{"compound": "bare Cu(100)", "system": "Cl atom (bonded to 4 Cu of the surface) of adsorbed atomic Cl, coverage 0.99 per nm²", "method": "r2SCAN on r2SCAN+rVV10 geometries", "ground-state QTAIM charge of Cl [e]": -0.57, "Cl Bader charge (core-hole state, incl. hole charge) [e]": -0.06, "adsorbate's uptake of Bader electrons in response to core ionisation (overstates the charge transfer)": 0.49}
{"compound": "clean Rh(111) surface", "system": "Cl atom (bonded to W, and to Rh of the surface; one of 2 alike) of intact adsorbed WCl5, coverage = 1.01/nm2", "method": "r2SCAN on r2SCAN+rVV10 geometries", "remark": "includes a rearrangement of the slab; may be in another magnetic state; at best metastable, as a reacted form is lower", "ground-state QTAIM charge of Cl [e]": -0.45, "Cl Bader charge (core-hole state, incl. hole charge) [e]": 0.00, "adsorbate's uptake of Bader electrons in response to core ionisation (overstates the charge transfer)": 0.75}